low-cristobalite SiO2 (101) facet terminated by single silanols at 4.9/nm², C atom (in a molecule with no bond to the surface; bonded to H, 2 C and Hf; one of 8 alike) of intact adsorbed Hf(MeCp)2Me(OMe), surface concentration Γ = 0.61 nm⁻² / r2SCAN ΔSCF on r2SCAN+rVV10 geometries (remark: its lab check passed, but had no case like this) / core-level C 1s binding energy (from the vacuum level of the adsorbate-free surface, calibrated to one measured line): 289.99 eV